At the r2SCAN ΔSCF on r2SCAN+rVV10 geometries level, a surface Mo atom (bonded to H and 10 Mo, and to C and Hf of the adsorbate; 0.2 Å above the adsorbate-free surface's top heavy atom) beside reacted Hf(MeCp)2Me(OMe) (rearranged) on clean Mo(110) (coverage = 0.65/nm2) (remark: its lab check passed, but had no case like this; other products may be lower) shows a core-level Mo 3d5/2 binding energy (from the Fermi level, calibrated to one measured line) of 227.74 eV, a core-level Mo 3d5/2 binding-energy shift (relative to the substrate's own line) of -0.15 eV, an initial-state part of the Mo 3d5/2 shift (relative to the substrate's own line) of -0.13 eV and a final-state (screening) part of the Mo 3d5/2 shift (relative to the substrate's own line) of -0.02 eV.